Simulation summary

Q: What does r²SCAN give for Cs2TeF6 (P63mc)?
A: The average net Bader charge per Cs atom is 0.94 e, the average net Bader charge per Te atom is 2.73 e and the average net Bader charge per F atom is -0.77 e.

Task: estimate the r²SCAN result for LaRhIrO6 (P-31c).
Answer: average net Bader charge per La atom 2.29 e, average net Bader charge per Rh atom 1.57 e, average net Bader charge per Ir atom 2.12 e and average net Bader charge per O atom -1.00 e

Q: What does r²SCAN give for BiMgO(AsO4) (P-1)?
A: The average net Bader charge per Bi atom is 1.96 e, the average net Bader charge per Mg atom is 1.77 e, the average net Bader charge per As atom is 2.83 e and the average net Bader charge per O atom is -1.31 e.

Task: estimate the r²SCAN result for TlC3H2S (P-1).
Answer: average net Bader charge per Tl atom 0.62 e, average net Bader charge per C atom -0.09 e, average net Bader charge per H atom 0.05 e and average net Bader charge per S atom -0.45 e

Q: What does r²SCAN give for LiBiBO3 (P-1)?
A: The average net Bader charge per Li atom is 0.90 e, the average net Bader charge per Bi atom is 1.30 e, the average net Bader charge per B atom is 2.40 e and the average net Bader charge per O atom is -1.54 e.

Task: estimate the r²SCAN result for Ca2Ir2Al3 (C2/m).
Answer: average net Bader charge per Ca atom 1.37 e, average net Bader charge per Ir atom -3.59 e and average net Bader charge per Al atom 1.48 e

Task: estimate the r2SCAN+U+rVV10 result for Tl2CuMnBr5 (Cmc21).
Answer: average net Bader charge per Tl atom 0.68 e, average net Bader charge per Cu atom 0.51 e, average net Bader charge per Mn atom 1.36 e and average net Bader charge per Br atom -0.65 e

Q: What does r²SCAN give for ScTi2NiIr2Al3 (Amm2)?
A: The average net Bader charge per Sc atom is 1.54 e, the average net Bader charge per Ti atom is 1.46 e, the average net Bader charge per Ni atom is -3.07 e, the average net Bader charge per Ir atom is -2.87 e and the average net Bader charge per Al atom is 1.45 e.